DFT results

Calculations on trigonal BaO6TiW (P312, no. 149) with DFT-r2SCAN yield a formation energy of -2.99 eV/atom. Calculations on Cs6TlTe2 (Immm) with DFT-PBE yield a formation energy of -0.66 eV/atom. Calculations on monoclinic C2TaU2 (C2/m, no. 12) with DFT-r2SCAN yield a formation energy of -0.44 eV/atom. Calculations on monoclinic BeK2S4Si (C2, no. 5) with DFT-r2SCAN yield a net magnetic moment of 0.00 μB/atom. Calculations on tetragonal ordered Mg0.5Zn0.5Te (I-42d, no. 122) with r2SCAN+rVV10 yield a formation energy of -0.77 eV/atom. With DFT-PBE, we obtain for cubic Cl6In2Zr (Fm-3m, no. 225) a formation energy of -1.45 eV/atom. With DFT-r2SCAN, we obtain for tetragonal ordered Mg0.8Zn0.2Zr (P4/mmm, no. 123) a volume of 21.8 Å³/atom. Calculations on cubic OSeTh (P2_13, no. 198) with DFT-PBE yield a formation energy of -2.86 eV/atom. With r2SCAN+rVV10, we obtain for rhombohedral BeS2Zn (R3m, no. 160) a formation energy of -1.06 eV/atom. With r2SCAN+rVV10, we obtain for monoclinic Ca(HSO4)2·H2O (P2/c, no. 13) a calculated band gap of 6.43 eV. Calculations on orthorhombic Al7CeCu2 (Cmmm, no. 65) with DFT-PBE yield a net magnetic moment of 0.00 μB/atom. With DFT-PBE, we obtain for tetragonal Al4Pt2SnSr (P4mm, no. 99) a calculated band gap of 0.00 eV. With r2SCAN+U, we obtain for La2Ni2O5 (P4/mmm) a density of 7.05 g/cm³ and an energy above competing phases of 132 meV/atom. With r2SCAN fit to orders, mean field, we obtain for tetragonal MnSe4Tl2 (I-42d, no. 122) (transition: Néel) a mean-field Néel temperature by the fit to orders of 126 K. With DFT-PBE, we obtain for IrSiO4 (P-421m) a volume of 9.5 Å³/atom. Calculations on monoclinic CrF6KPd (Cc, no. 9) with r2SCAN+U yield a largest atomic moment of 2.33 μB, a magnetisation of 0.00 T and a lead of parallel spins over the best other order of -4.8 meV per magnetic atom. Calculations on majindeite (Mg2Mo3O8) with r2SCAN+U yield a bulk modulus of 179 GPa. Calculations on trigonal C6FRb (P3m1, no. 156) with r2SCAN+rVV10 yield a volume of 12.9 Å³/atom. Calculations on tetragonal Cd2SiTe4 (I-4, no. 82) with DFT-HSE06 yield a calculated least direct gap of 1.84 eV. With DFT-r2SCAN, we obtain for trigonal NaO6OsRa2 (P-3m1, no. 164) (remark: the crystal is unstable) an energy to give off O2 of 5.20 eV per molecule. Calculations on monoclinic CoCs2NiO4 (C2, no. 5) with r2SCAN+U yield a largest atomic moment of 2.70 μB, a magnetisation of 0.00 T and a lead of parallel spins over the best other order of -263 meV per magnetic atom. With DFT-r2SCAN, we obtain for PbAuF8 (P1) (no spin) a volume of 15.6 Å³/atom. Calculations on monoclinic Cs2F5GeI (P2, no. 3) with r2SCANh yield a volume of 28.2 Å³/atom. Calculations on cubic AuCo2Nb (Fm-3m, no. 225) with r2SCAN+rVV10 yield a volume of 14.0 Å³/atom. With DFT-r2SCAN, we obtain for triclinic C7H5N3S2 (P1, no. 1) a volume of 15.2 Å³/atom. Calculations on triclinic Cl3Co8O17P4 (P1, no. 1) with r2SCAN+U yield a density of 3.98 g/cm³ and an energy above competing phases of 18 meV/atom. With DFT-r2SCAN, we obtain for KPt3Ge2 (Cmcm) a volume of 21.1 Å³/atom. With r2SCAN+rVV10, we obtain for orthorhombic AuNaS (Cmme, no. 67) a shear modulus of 9 GPa and a Young's modulus of 26 GPa. Calculations on cubic Si (Ia-3, no. 206) with DFT-r2SCAN yield a formation energy of 0.19 eV/atom. With r2SCAN+U, we obtain for tetragonal F3Li3Ni2O2 (I4/mmm, no. 139) a volume of 8.6 Å³/atom. Calculations on tetragonal MgO4S (I-4, no. 82) with DFT-r2SCAN yield a calculated band gap of 6.38 eV. Calculations on Eu2Pd5AuH (Pmmm) with DFT-r2SCAN yield a density of 11.61 g/cm³, an energy above competing phases of 49 meV/atom, a cohesive energy of 3.98 eV/atom and a states at Fermi level of 1.14 per eV per atom.